Sb substituting for Te (next to 3 Cd and 1 Zn) in CdZn4Se2Te3 (Cm) (1 in 9) was studied in SOGGA (remark: doubtful: it includes the strain energy of another functional's geometry), where its energy of substitution equals 1.29 eV.